| Crystal | Case | Functional | Remark | Result |
|---|---|---|---|---|
| fcc copper (100) surface with 7.8 titanium atoms per square nanometer, deposited at random sites and annealed | average of 2 samples, 102 Å² surface supercell | LAK + Boltzmann transport | the same calculation in r2SCAN missed its lab check; the added atoms have clustered | 1 − p, with p the Fuchs specularity parameter (0 for specular reflection) 1.016; (ρ_film − ρ0)·t/2 for a thick film with two identical surfaces 11.59 μΩ cm nm |
| fcc Al(100) surface with one O adatom per surface cell | surface area per cell: 128 Å² | LAK + Boltzmann transport | the same calculation in r2SCAN missed its lab check | 1 − p, with p the Fuchs specularity parameter (0 for specular reflection) 0.298; (ρ_film − ρ0)·t/2 for a thick film with two identical surfaces 3.45 μΩ cm nm; diffuse surface scattering cross section per defect 29.4 Å²; Δ(ρt) relative to the clean surface, per defect per nm² 3.40 μΩ cm nm |
| Si-terminated fluorite CoSi2(210) with a flat, clean surface | primitive surface cell | r2SCAN + Boltzmann transport | this method missed its lab check on pure metals | 1 − p, with p the Fuchs specularity parameter (0 for specular reflection) 0.816; surface-scattering contribution to the resistivity–thickness product per surface, thick-film limit, averaged over current directions 13.96 μΩ cm nm; one surface's contribution to (ρ − ρ0)d in a thick film with current along [001] 10.57 μΩ cm nm; one surface's contribution to (ρ − ρ0)d in a thick film with current along [1-20] 17.31 μΩ cm nm; 1 - p, unrelaxed (0 for a specular surface) 0.788; (ρ − ρ_bulk)·d per surface of a thick film in the fully diffuse limit 17.10 μΩ cm nm |
| CsCl-type RuAl(110) with one adsorbed Si atom per cell | 101 Å² surface cell | LAK + Boltzmann transport | the same calculation in r2SCAN missed its lab check on pure metals | 1 − p, with p the Fuchs specularity parameter (0 for specular reflection) 0.547; surface-scattering contribution to the resistivity–thickness product per surface, thick-film limit, averaged over current directions 5.98 μΩ cm nm; one surface's contribution to (ρ − ρ0)d in a thick film with current along [001] 1.84 μΩ cm nm; one surface's contribution to (ρ − ρ0)d in a thick film with current along [1-10] 10.14 μΩ cm nm; diffuse surface scattering cross section per defect 13.9 Å²; Δ(ρt) relative to the clean surface, per defect per nm² 1.53 μΩ cm nm |
| CsCl-type IrAl(110) + 1 adsorbed Cl atom per cell | surface area per cell: 101 Å² | PBEsol + Boltzmann transport | the same calculation in r2SCAN missed its lab check on pure metals; a wider cell would probably scatter more | 1 − p, with p the Fuchs specularity parameter (0 for specular reflection) 0.315; surface-scattering contribution to the resistivity–thickness product per surface, thick-film limit, averaged over current directions 12.85 μΩ cm nm; one surface's contribution to (ρ − ρ0)d in a thick film with current along [001] 5.36 μΩ cm nm; one surface's contribution to (ρ − ρ0)d in a thick film with current along [1-10] 20.13 μΩ cm nm; diffuse surface scattering cross section per defect 8.4 Å²; Δ(ρt) relative to the clean surface, per defect per nm² 3.42 μΩ cm nm |
| C1 (fluorite) PtAl2(110) with one F* adsorbate per cell | surface area per cell: 148 Å² | LAK + Boltzmann transport | the same calculation in r2SCAN missed its lab check on pure metals | 1 − p, with p the Fuchs specularity parameter (0 for specular reflection) 0.451; surface-scattering contribution to the resistivity–thickness product per surface, thick-film limit, averaged over current directions 6.56 μΩ cm nm; one surface's contribution to (ρ − ρ0)d in a thick film with current along [1-10] 5.67 μΩ cm nm; one surface's contribution to (ρ − ρ0)d in a thick film with current along [001] 7.45 μΩ cm nm; diffuse surface scattering cross section per defect 14.1 Å²; Δ(ρt) relative to the clean surface, per defect per nm² 2.06 μΩ cm nm |
| C54 TiSi2(001) with one adsorbed O atom per cell | 157 Å² surface cell, with a the shortest axis and c the longest | PBEsol + Boltzmann transport | the same calculation in r2SCAN missed its lab check on pure metals; the bare face reconstructs in this cell | 1 − p, with p the Fuchs specularity parameter (0 for specular reflection) 0.536; surface-scattering contribution to the resistivity–thickness product per surface, thick-film limit, averaged over current directions 8.84 μΩ cm nm; one surface's contribution to (ρ − ρ0)d in a thick film with current along [100] 8.91 μΩ cm nm; one surface's contribution to (ρ − ρ0)d in a thick film with current along [010] 8.78 μΩ cm nm; diffuse surface scattering cross section per defect 45.6 Å²; Δ(ρt) relative to the clean surface, per defect per nm² 7.52 μΩ cm nm |
| fcc Ir(111) surface with one Cl adatom per surface cell | surface area per cell: 102 Å² | PBEsol + Boltzmann transport | the same calculation in r2SCAN missed its lab check | 1 − p, with p the Fuchs specularity parameter (0 for specular reflection) 0.686; (ρ_film − ρ0)·t/2 for a thick film with two identical surfaces 4.03 μΩ cm nm; diffuse surface scattering cross section per defect 15.4 Å²; Δ(ρt) relative to the clean surface, per defect per nm² 0.91 μΩ cm nm |
| bcc Mo(211) with one surface Mo vacancy per cell | surface area per cell: 146 Å² | LAK + Boltzmann transport | the same calculation in r2SCAN missed its lab check | 1 − p, with p the Fuchs specularity parameter (0 for specular reflection) 0.644; surface-scattering contribution to the resistivity–thickness product per surface, thick-film limit, averaged over current directions 7.64 μΩ cm nm; one surface's contribution to (ρ − ρ0)d in a thick film with current along [1-1-1] 6.62 μΩ cm nm; one surface's contribution to (ρ − ρ0)d in a thick film with current along [01-1] 8.66 μΩ cm nm; diffuse surface scattering cross section per defect 40.9 Å²; Δ(ρt) relative to the clean surface, per defect per nm² 4.85 μΩ cm nm |
| hcp Ru(10-11) with a flat, clean surface | termination whose next layer down is at a depth of 0.34 Å, surface supercell area 105 Å² | r2SCAN + Boltzmann transport | this method missed its lab check | 1 − p, with p the Fuchs specularity parameter (0 for specular reflection) 0.522; surface-scattering contribution to the resistivity–thickness product per surface, thick-film limit, averaged over current directions 4.71 μΩ cm nm; one surface's contribution to (ρ − ρ0)d in a thick film with current along [1-210] 3.97 μΩ cm nm; one surface's contribution to (ρ − ρ0)d in a thick film with current along [10-1-2] 5.45 μΩ cm nm; 1 - p, unrelaxed (0 for a specular surface) 0.526; (ρ − ρ_bulk)·d per surface of a thick film in the fully diffuse limit 9.01 μΩ cm nm |
| D513 Ni2Al3(11-20) with a flat, clean surface | surface area per cell: 135 Å² | r2SCAN + Boltzmann transport | this method missed its lab check on pure metals | 1 − p, with p the Fuchs specularity parameter (0 for specular reflection) 0.084; surface-scattering contribution to the resistivity–thickness product per surface, thick-film limit, averaged over current directions 2.55 μΩ cm nm; one surface's contribution to (ρ − ρ0)d in a thick film with current along [0001] 2.50 μΩ cm nm; one surface's contribution to (ρ − ρ0)d in a thick film with current along [1-100] 2.59 μΩ cm nm; 1 - p, unrelaxed (0 for a specular surface) 0.090; (ρ − ρ_bulk)·d per surface of a thick film in the fully diffuse limit 30.41 μΩ cm nm |
| body-centered cubic Mo(111) covered by a thin melt-quenched MoO2 overlayer | areal atomic density of layer 43 nm⁻², 2 samples averaged, 155 Å² periodic surface cell | r2SCAN + Boltzmann transport | this method missed its lab check; a learned potential made the layer | 1 − p, with p the Fuchs specularity parameter (0 for specular reflection) 0.745; (ρ_film − ρ0)·t/2 for a thick film with two identical surfaces 8.60 μΩ cm nm |
| P-3m1 Pt2Al3(01-12) with one adsorbed O atom per cell | surface area per cell: 151 Å² | PBEsol + Boltzmann transport | the same calculation in r2SCAN missed its lab check on pure metals | 1 − p, with p the Fuchs specularity parameter (0 for specular reflection) 0.607; surface-scattering contribution to the resistivity–thickness product per surface, thick-film limit, averaged over current directions 17.35 μΩ cm nm; one surface's contribution to (ρ − ρ0)d in a thick film with current along [2-1-10] 7.42 μΩ cm nm; one surface's contribution to (ρ − ρ0)d in a thick film with current along [01-1-1] 27.56 μΩ cm nm; diffuse surface scattering cross section per defect 13.8 Å²; Δ(ρt) relative to the clean surface, per defect per nm² 3.95 μΩ cm nm |
| D022 Al3Hf(112) with one adsorbed H atom per cell | surface area per cell: 116 Å² | LAK + Boltzmann transport | the same calculation in r2SCAN missed its lab check on pure metals | 1 − p, with p the Fuchs specularity parameter (0 for specular reflection) 0.814; surface-scattering contribution to the resistivity–thickness product per surface, thick-film limit, averaged over current directions 21.53 μΩ cm nm; one surface's contribution to (ρ − ρ0)d in a thick film with current along [11-1] 24.46 μΩ cm nm; one surface's contribution to (ρ − ρ0)d in a thick film with current along [1-10] 18.59 μΩ cm nm; diffuse surface scattering cross section per defect 11.2 Å²; Δ(ρt) relative to the clean surface, per defect per nm² 2.97 μΩ cm nm |
| thin melt-and-quench SiOCH overlayer on the (110) surface of CsCl-type RuAl | areal atomic density of layer 57 nm⁻², 2 samples averaged, 101 Å² periodic surface cell | LAK + Boltzmann transport | the same calculation in r2SCAN missed its lab check on pure metals; a learned potential made the layer | 1 − p, with p the Fuchs specularity parameter (0 for specular reflection) 0.660; surface-scattering contribution to the resistivity–thickness product per surface, thick-film limit, averaged over current directions 7.23 μΩ cm nm; one surface's contribution to (ρ − ρ0)d in a thick film with current along [001] 3.30 μΩ cm nm; one surface's contribution to (ρ − ρ0)d in a thick film with current along [1-10] 11.17 μΩ cm nm |
| C1 (fluorite) AuAl2(110) with one F* adsorbate per cell | surface area per cell: 153 Å² | LAK + Boltzmann transport | the same calculation in r2SCAN missed its lab check on pure metals; the bare face reconstructs in this cell | 1 − p, with p the Fuchs specularity parameter (0 for specular reflection) 0.395; surface-scattering contribution to the resistivity–thickness product per surface, thick-film limit, averaged over current directions 7.02 μΩ cm nm; one surface's contribution to (ρ − ρ0)d in a thick film with current along [1-10] 5.38 μΩ cm nm; one surface's contribution to (ρ − ρ0)d in a thick film with current along [001] 8.66 μΩ cm nm; diffuse surface scattering cross section per defect 17.5 Å²; Δ(ρt) relative to the clean surface, per defect per nm² 3.11 μΩ cm nm |
| CsCl-type NiAl(110) with a thin melt-quenched Ru overlayer | areal atomic density of layer 34 nm⁻², 2 samples averaged, 93 Å² periodic surface cell | PBEsol + Boltzmann transport | the same calculation in r2SCAN missed its lab check on pure metals; a learned potential made the layer; so thin a layer can crystallize, which makes the result depend on the cell; the samples are probably one ordered structure | 1 − p, with p the Fuchs specularity parameter (0 for specular reflection) 0.512; surface-scattering contribution to the resistivity–thickness product per surface, thick-film limit, averaged over current directions 7.05 μΩ cm nm; one surface's contribution to (ρ − ρ0)d in a thick film with current along [001] 4.52 μΩ cm nm; one surface's contribution to (ρ − ρ0)d in a thick film with current along [1-10] 9.61 μΩ cm nm |
| thin melt-and-quench SiC overlayer on the (110) surface of CsCl-type NiAl | areal atomic density of layer 43 nm⁻², 2 samples averaged, 93 Å² periodic surface cell | r2SCAN + Boltzmann transport | this method missed its lab check on pure metals; a learned potential made the layer | 1 − p, with p the Fuchs specularity parameter (0 for specular reflection) 0.973; surface-scattering contribution to the resistivity–thickness product per surface, thick-film limit, averaged over current directions 13.48 μΩ cm nm; one surface's contribution to (ρ − ρ0)d in a thick film with current along [001] 8.94 μΩ cm nm; one surface's contribution to (ρ − ρ0)d in a thick film with current along [1-10] 18.04 μΩ cm nm |
| Al/Zr-terminated D023 Al3Zr(001) with a flat, clean surface | terminated with the top layer 2.16 Å above the next ((Al)) layer, (1×1) surface cell | LAK + Boltzmann transport | the same calculation in r2SCAN missed its lab check on pure metals | 1 − p, with p the Fuchs specularity parameter (0 for specular reflection) 0.066; (ρ_film − ρ0)·t/2 for a thick film with two identical surfaces 1.65 μΩ cm nm; 1 - p, unrelaxed (0 for a specular surface) 0.061; (ρ − ρ_bulk)·d per surface of a thick film in the fully diffuse limit 24.90 μΩ cm nm |
| CsCl-type RuSi(110) + 1 adsorbed Cl atom per cell | surface area per cell: 96 Å² | PBEsol + Boltzmann transport | the same calculation in r2SCAN missed its lab check on pure metals; a wider cell would probably scatter more | 1 − p, with p the Fuchs specularity parameter (0 for specular reflection) 0.304; surface-scattering contribution to the resistivity–thickness product per surface, thick-film limit, averaged over current directions 9.43 μΩ cm nm; one surface's contribution to (ρ − ρ0)d in a thick film with current along [001] 5.03 μΩ cm nm; one surface's contribution to (ρ − ρ0)d in a thick film with current along [1-10] 13.83 μΩ cm nm; diffuse surface scattering cross section per defect 4.5 Å²; Δ(ρt) relative to the clean surface, per defect per nm² 1.41 μΩ cm nm |
| D513 Cu2Al3(11-20) with a flat, clean surface | primitive surface cell | PBEsol + Boltzmann transport | the same calculation in r2SCAN missed its lab check on pure metals | 1 − p, with p the Fuchs specularity parameter (0 for specular reflection) 0.270; surface-scattering contribution to the resistivity–thickness product per surface, thick-film limit, averaged over current directions 7.27 μΩ cm nm; one surface's contribution to (ρ − ρ0)d in a thick film with current along [0001] 9.82 μΩ cm nm; one surface's contribution to (ρ − ρ0)d in a thick film with current along [1-100] 4.66 μΩ cm nm; 1 - p, unrelaxed (0 for a specular surface) 0.251; (ρ − ρ_bulk)·d per surface of a thick film in the fully diffuse limit 26.91 μΩ cm nm |
| Si-terminated fluorite NiSi2(111) with 15.9 O atoms per nm², deposited at random and annealed | mean of 2 samples, cut with its top layer 0.78 Å above the next (Ni) layer, 151 Å² surface cell | LAK + Boltzmann transport | the same calculation in r2SCAN missed its lab check on pure metals | 1 − p, with p the Fuchs specularity parameter (0 for specular reflection) 0.747; (ρ_film − ρ0)·t/2 for a thick film with two identical surfaces 23.40 μΩ cm nm |
| CsCl-type NiAl(110) + 1 adsorbed Ni atom per cell | surface area per cell: 93 Å² | r2SCAN + Boltzmann transport | this method missed its lab check on pure metals | 1 − p, with p the Fuchs specularity parameter (0 for specular reflection) 0.383; surface-scattering contribution to the resistivity–thickness product per surface, thick-film limit, averaged over current directions 5.31 μΩ cm nm; one surface's contribution to (ρ − ρ0)d in a thick film with current along [001] 4.33 μΩ cm nm; one surface's contribution to (ρ − ρ0)d in a thick film with current along [1-10] 6.27 μΩ cm nm; diffuse surface scattering cross section per defect 16.6 Å²; Δ(ρt) relative to the clean surface, per defect per nm² 2.30 μΩ cm nm |
| ScAl(110) (CsCl prototype) with randomly placed, subsequently annealed O atoms at an areal density of 7.8 per nm² | average of 2 samples, 128 Å² surface supercell | PBEsol + Boltzmann transport | the same calculation in r2SCAN missed its lab check on pure metals; the bare face reconstructs in this cell | 1 − p, with p the Fuchs specularity parameter (0 for specular reflection) 0.570; surface-scattering contribution to the resistivity–thickness product per surface, thick-film limit, averaged over current directions 21.64 μΩ cm nm; one surface's contribution to (ρ − ρ0)d in a thick film with current along [001] 21.42 μΩ cm nm; one surface's contribution to (ρ − ρ0)d in a thick film with current along [1-10] 21.87 μΩ cm nm |
| MnP-type RhSi(010) roughened by a half-monolayer strip of its own atoms between two straight steps | terrace width of about 12.8 Å, 142 Å² surface unit cell | r2SCAN + Boltzmann transport | this method missed its lab check on pure metals | 1 − p, with p the Fuchs specularity parameter (0 for specular reflection) 0.808; surface-scattering contribution to the resistivity–thickness product per surface, thick-film limit, averaged over current directions 160.97 μΩ cm nm; thick-film resistivity increase times thickness per surface for current along [100], parallel to the steps 274.72 μΩ cm nm; size-effect resistivity increase × thickness for one surface (thick film, J ∥ [001], J ⊥ steps) 47.10 μΩ cm nm |
| I4/mmm Pt2Si(112) roughened by 0.5 monolayer of its own atoms on random lattice sites | average of 2 samples, 137 Å² surface supercell | PBEsol+SOC + Boltzmann transport | the same calculation in r2SCAN missed its lab check on pure metals | 1 − p, with p the Fuchs specularity parameter (0 for specular reflection) 0.895; surface-scattering contribution to the resistivity–thickness product per surface, thick-film limit, averaged over current directions 27.87 μΩ cm nm; one surface's contribution to (ρ − ρ0)d in a thick film with current along [11-1] 25.56 μΩ cm nm; one surface's contribution to (ρ − ρ0)d in a thick film with current along [1-10] 30.23 μΩ cm nm |
| bcc W(110) roughened by 0.75 monolayer of its own atoms on random lattice sites | average of 2 samples, 114 Å² surface supercell | PBEsol+SOC + Boltzmann transport | the same calculation in r2SCAN missed its lab check | 1 − p, with p the Fuchs specularity parameter (0 for specular reflection) 0.658; surface-scattering contribution to the resistivity–thickness product per surface, thick-film limit, averaged over current directions 10.37 μΩ cm nm; one surface's contribution to (ρ − ρ0)d in a thick film with current along [001] 12.33 μΩ cm nm; one surface's contribution to (ρ − ρ0)d in a thick film with current along [1-10] 8.40 μΩ cm nm |
| fcc Ir(111) capped with a thin melt-quenched Ta layer | areal atomic density of layer 26 nm⁻², 2 samples averaged, 102 Å² periodic surface cell | r2SCAN + Boltzmann transport | this method missed its lab check; a learned potential made the layer; so thin a layer can crystallize, which makes the result depend on the cell | 1 − p, with p the Fuchs specularity parameter (0 for specular reflection) 0.734; (ρ_film − ρ0)·t/2 for a thick film with two identical surfaces 4.31 μΩ cm nm |
| hexagonal close-packed Ru(10-11) coated with a thin melt-quenched RuO2 film | 105 Å² surface cell, slab cut so its surface layer lies 0.34 Å above the subsurface layer, covered by 43 atoms per nm², mean of 2 samples | r2SCAN + Boltzmann transport | this method missed its lab check; a learned potential made the layer | 1 − p, with p the Fuchs specularity parameter (0 for specular reflection) 0.864; surface-scattering contribution to the resistivity–thickness product per surface, thick-film limit, averaged over current directions 7.79 μΩ cm nm; one surface's contribution to (ρ − ρ0)d in a thick film with current along [1-210] 7.57 μΩ cm nm; one surface's contribution to (ρ − ρ0)d in a thick film with current along [10-1-2] 8.00 μΩ cm nm |
| MnP-type NiSi(010) roughened by 0.5 monolayer of its own atoms on random lattice sites | mean of 2 samples, 114 Å² surface cell | PBEsol + Boltzmann transport | the same calculation in r2SCAN missed its lab check on pure metals | 1 − p, with p the Fuchs specularity parameter (0 for specular reflection) 0.850; surface-scattering contribution to the resistivity–thickness product per surface, thick-film limit, averaged over current directions 18.48 μΩ cm nm; one surface's contribution to (ρ − ρ0)d in a thick film with current along [100] 14.65 μΩ cm nm; one surface's contribution to (ρ − ρ0)d in a thick film with current along [001] 22.31 μΩ cm nm |
| Pmmn Cu3Al(100) under a thin melt-quenched TiN layer | layer of 43 atoms per nm², mean of 2 samples, 92 Å² surface cell, with the a axis shorter than b | LAK + Boltzmann transport | the same calculation in r2SCAN missed its lab check on pure metals; a learned potential made the layer; so thin a layer can crystallize, which makes the result depend on the cell | 1 − p, with p the Fuchs specularity parameter (0 for specular reflection) 0.924; surface-scattering contribution to the resistivity–thickness product per surface, thick-film limit, averaged over current directions 16.33 μΩ cm nm; one surface's contribution to (ρ − ρ0)d in a thick film with current along [001] 14.98 μΩ cm nm; one surface's contribution to (ρ − ρ0)d in a thick film with current along [010] 17.68 μΩ cm nm |
| thin melt-and-quench SiC overlayer on the (110) surface of CsCl-type IrAl | areal atomic density of layer 43 nm⁻², 2 samples averaged, 101 Å² periodic surface cell | r2SCAN + Boltzmann transport | this method missed its lab check on pure metals; a learned potential made the layer; a wider cell would probably scatter more | 1 − p, with p the Fuchs specularity parameter (0 for specular reflection) 0.367; surface-scattering contribution to the resistivity–thickness product per surface, thick-film limit, averaged over current directions 15.95 μΩ cm nm; one surface's contribution to (ρ − ρ0)d in a thick film with current along [001] 9.47 μΩ cm nm; one surface's contribution to (ρ − ρ0)d in a thick film with current along [1-10] 22.22 μΩ cm nm |